According to PBEsol+SOC, HfMnPt₂ [I4/mmm] has a density of states within about 0.2 eV of the Fermi energy of 0.708 states/eV per atom, a highest spin magnetic moment among all atomic sites of 3.445 Bohr magnetons and a largest absolute orbital contribution to an atom's magnetic moment of 0.024 Bohr magnetons.
At the optB88-vdW level, AlRh₃Sr₂ [R3̄m] shows a density of states within about 0.2 eV of the Fermi energy of 0.455 states/eV per atom.